Q: What does DFT (r2SCAN) give for Na4TiO4 [P-1]?
A: The highest polar longitudinal frequency is 811 cm-1.

Task: estimate the DFT (r2SCAN) result for Ga5La3O12 [Ia-3d].
Answer: highest polar longitudinal frequency 667 cm-1

Task: estimate the r2SCAN+U and HSE06 result for AgF6Mn [P-1].
Answer: highest polar longitudinal frequency 730 cm-1

Task: estimate the DFT (r2SCAN) result for BFKO4P [Cc].
Answer: highest polar longitudinal frequency 1300 cm-1

Task: estimate the DFT (r2SCAN) result for ordered AgCd0.5Zn1.5GaS4 [P1].
Answer: highest polar longitudinal frequency 381 cm-1

Task: estimate the DFT (r2SCAN) result for chalcopyrite AgGaSe2 [I-42d].
Answer: highest polar longitudinal frequency 263 cm-1